Simulation summary

Compound & System & Functional & Remark & Result \\
\hline
Si(100)-(2×1), with one F on each dimer atom & etch step F2(g) → F (on a further Si and a further Si) + F (on the site's neighbour Si), with the surface's Si-Si parted (the first reaction of F2 near the C-Si back bond of (*Si)2(*SiF)CF; C in place of the reacting Si atom), 1.18 nm² cell & r2SCAN+rVV10 & this method missed its lab check on barriers; another bond may react more easily & E(TS) − E(adsorbed reactants) 0.06 eV; ΔETS vs. isolated reactants -0.11 eV; Ea,rev 6.04 eV; overall Ea (max. rise from any state to a later state) 0.06 eV \\
a-SiO2 (4.1 OH/nm²) & reaction C2H5O* → C2H4 + OH* at a full inhibitor layer of ethanol (bound by EtOH + OH* → C2H5O* + H2O; 3.4 per nm²), 1.45 nm² cell & r2SCAN+rVV10 & this method missed its lab check on layers' densities and losses; one patch of a glass that a learned potential made; the slab has a lower form & activation energy Ea 2.53 eV; energy change of reaction, with the products still adsorbed 0.56 eV; reaction energy including product desorption 0.98 eV; ΔE_des (gaseous product) 0.42 eV \\
β-Si3N4(0001) with 6.0 NH2 and 6.0 NH per nm² & reaction N-H* + SiMe3(NMe2) → N-SiMe2(NMe2)* + CH4 (first ligand exchange), 1.50 nm² cell & RPBE//r2SCAN+rVV10 & r2SCAN+rVV10 missed its lab check on barriers & surface reaction barrier from the adsorbed reactant, E_act 3.17 eV; energy of the transition state above the separated reactants 3.37 eV; ΔE‡_rev (adsorbed products) 3.36 eV; ΔE‡_overall, largest rise from any state to a subsequent one, desorption step included 3.37 eV \\
a-Al2O3 (7.2 OH/nm²) & reaction C4H4N* + H2 → pyrrole + H* at a full inhibitor layer of pyrrole (bound by pyrrole + OH* → C4H4N* + H2O; 2.7 per nm²), 1.11 nm² cell & rev-vdW-DF2//r2SCAN+rVV10 & r2SCAN+rVV10 missed its lab check on layers' densities and losses; a higher saddle may lie on the way; one patch of a glass that a learned potential made; the slab has a lower form & ETS − EIS, with the adsorbed state as initial state (IS) 1.77 eV; saddle-point energy relative to the isolated reactants 1.67 eV \\